Calculated properties

Within PBEsol, the lanthanum gallium germanide LaGaGe (P$\bar{6}$m2) is found to have a Fermi-surface average of v$_F$ of 4.589 10⁵ m/s.

Within r2SCAN, the zirconium tungsten nitride ZrWN$_2$ (P$\bar{3}$m1) (remark: doubtful) is found to have a Fermi-surface average of v$_F$ of 3.655 10⁵ m/s.

Within optB88-vdW, AlAsInN (R3m) (same cell size and shape as InGaNAs) (remark: doubtful) is found to have a Fermi-surface average of v$_F$ of 3.651 10⁵ m/s.

the hafnium zirconium nitride HfZrN$_2$ (P$\bar{6}$m2) (+1% uniaxial deformation along [1$\bar{1}$00]) was studied in LAK (remark: doubtful), where its Fermi-surface average of v$_F$ equals 4.617 10⁵ m/s.

Within PBEsol, TaNbP2 (Pmm2) (remark: doubtful) is found to have a Fermi-surface average of v$_F$ of 3.442 10⁵ m/s.

Within PBEsol, L11 CuNi ((0001) biaxial strain, ε = -1.2%) is found to have a Fermi-surface average of v$_F$ of 3.630 10⁵ m/s, a strain energy of 4.585 meV atom⁻¹ and an average in-plane stress (tensile positive) of -5.277 GPa.

Sb (Pm$\bar{3}$m) was studied in WC+SOC, where its Fermi-surface average of v$_F$ equals 14.98 10⁵ m/s.

GaInNSb (R3m) ((10$\bar{1}$0) biaxial strain, ε = +2.4%) was studied in SCAN (remark: doubtful), where its Fermi-surface average of v$_F$ equals 4.766 10⁵ m/s.

Within PBE+D2, the zirconium bromide ZrBr (R$\bar{3}$m) is found to have a Fermi-surface average of v$_F$ of 1.942 10⁵ m/s.

Within PBE, MnFeCo2 (P2/m) is found to have a Fermi-surface average of v$_F$ of 2.696 10⁵ m/s, a spin polarization P close to the Fermi level of -5.37 % and a highest spin magnetic moment among all atomic sites of 2.618 μB.

CuInSn (I4mm) was studied in rev-vdW-DF2 (remark: doubtful), where its Fermi-surface average of v$_F$ equals 10.08 10⁵ m/s.

Within r2SCAN, MnFe3 (P-6m2) (remark: doubtful) is found to have a Fermi-surface average of v$_F$ of 3.251 10⁵ m/s.

Within LDA (VWN), the nickel chloride NiCl$_2$ (Fm$\bar{3}$m) is found to have a Fermi-surface average of v$_F$ of 1.748 10⁵ m/s and a highest spin magnetic moment among all atomic sites of 1.368 μB. As measured, NiCl2 (CdCl2 type, R-3m) has an ordered moment of 2.11 μB (for Ni).

Within r2SCAN, Ag (Fm-3m) is found to have a Fermi-surface average of v$_F$ of 14.69 10⁵ m/s, a Voigt–Reuss–Hill shear modulus of 30.03 GPa, an E$_{VRH}$ of 82.18 GPa, a stiffness matrix element C11 of 125.1 GPa, a stiffness matrix element C12 of 93.24 GPa and a stiffness matrix element C44 of 45.89 GPa. In the lab, it shows a shear modulus of 29 GPa (polycrystal, cast block, average over directions, torsion), a Young's modulus of 83 GPa (bulk reference value), a C11 of 122 GPa (cubic, 298 K), a C12 of 89.7 GPa (fcc, single crystal, 298 K) and a C44 of 46 GPa (single crystal, 300 K).

Within PBE, the copper indium antimonide Cu$_2$InSb (P4/mmm) (same cell size and shape as Ag$_2$InSb) is found to have a Fermi-surface average of v$_F$ of 8.738 10⁵ m/s.

NiBNP (P-6m2) (+2.4% biaxial strain in the (0001) plane, other dimensions held) was studied in LDA (remark: doubtful), where its Fermi-surface average of v$_F$ equals 2.784 10⁵ m/s.

the cadmium cobalt oxide CdCoO$_2$ (R3m) was studied in PBE (remark: not the ground state), where its Fermi-surface average of v$_F$ equals 1.418 10⁵ m/s and its highest spin magnetic moment among all atomic sites equals 2.546 μB.

Within PBE, rock-salt TiC (Fm-3m) (+3% biaxial strain in the (111) plane, other dimensions held) (remark: doubtful) is found to have a Fermi-surface average of v$_F$ of 5.176 10⁵ m/s.

HfMoN2 (P-3m1) (+2.25% uniaxial strain along [1-100], other dimensions held) was studied in PBEsol (remark: doubtful), where its Fermi-surface average of v$_F$ equals 3.522 10⁵ m/s.

Within LDA, the Eu-Hg-Bi compound Eu$_2$HgBi (Fm$\bar{3}$m) is found to have a Fermi-surface average of v$_F$ of 4.816 10⁵ m/s and a highest spin magnetic moment among all atomic sites of 7.185 μB.

the Y-Au compound YAu$_2$ (P6/mmm) (at a pressure of 3 GPa) was studied in PBEsol (remark: doubtful), where its Fermi-surface average of v$_F$ equals 5.268 10⁵ m/s.

the manganese telluride MnTe (P6$_3$/mmc) was studied in PBE, where its Fermi-surface average of v$_F$ equals 3.288 10⁵ m/s and its highest spin magnetic moment among all atomic sites equals 4.221 μB. As measured, it has an ordered moment of 5 μB (NiAs type, for Mn).

Within r2SCAN, AsFeInN (P3m1) (remark: doubtful) is found to have a Fermi-surface average of v$_F$ of 5.808 10⁵ m/s.

the Co-Fe-In compound Co$_2$FeIn (Fm$\bar{3}$m) (same cell size and shape as Co$_2$FeAl) was studied in LAK, where its Fermi-surface average of v$_F$ equals 5.862 10⁵ m/s and its highest spin magnetic moment among all atomic sites equals 2.942 μB.

Within r2SCAN, CaPd (Pm-3m) (on the lattice of CaHg) (remark: doubtful) is found to have a Fermi-surface average of v$_F$ of 7.221 10⁵ m/s.

Within r2SCAN, B2 AlIr is found to have a Fermi-surface average of v$_F$ of 4.198 10⁵ m/s and a stiffness matrix element C44 of 143.2 GPa.

Cu3Au-type Pt$_3$Ti was studied in PBE, where its Fermi-surface average of v$_F$ equals 2.714 10⁵ m/s.

Within PBE, CGePb$_2$ (P$\bar{4}$m2) (remark: doubtful) is found to have a Fermi-surface average of v$_F$ of 4.062 10⁵ m/s.

Within r2SCAN, the Li-Sc-Ta compound Li$_2$ScTa (Pmm2) (-0.75% uniaxial deformation along [100]) is found to have a Fermi-surface average of v$_F$ of 3.575 10⁵ m/s.

Within r2SCAN, Cu3Au-type Ni$_3$Pt (remark: doubtful) is found to have a Fermi-surface average of v$_F$ of 2.683 10⁵ m/s.

Within PBEsol, the Ti-Ru-Ni-Al compound TiRuNiAl (P4mm) (remark: doubtful) is found to have a Fermi-surface average of v$_F$ of 3.537 10⁵ m/s.

Within PBE, Ge3C (P3m1) (+1.6% biaxial strain in the (0001) plane, other dimensions held) (remark: doubtful) is found to have a Fermi-surface average of v$_F$ of 4.141 10⁵ m/s.